Computed values

bare Cu(111) surface relative to amorphous SiO2 with 4.1 OH nm⁻², initial uptake of (cyclopentadienyl)tris(dimethylamido)hafnium after the inhibitor 1-octanethiol (100 Pa; a full layer wherever it stays), precursor partial pressure 10 Pa
functional: transition-state theory on optB88-vdW//r2SCAN+rVV10 (no better than guessing on published processes)
remark: r2SCAN+rVV10 missed its lab check on sticking probabilities; first steps on ideal surfaces, not a film's selectivity; one patch of a glass that a learned potential made; the slab has a lower form; this approach missed its lab check on selectivity; uptake on Cu(111) is rough
base-10 logarithm of the uptake rate on Cu(111) relative to SiO2 at 150 °C: -50.4
base-10 logarithm of the uptake rate on Cu(111) relative to SiO2 at 250 °C: -42.0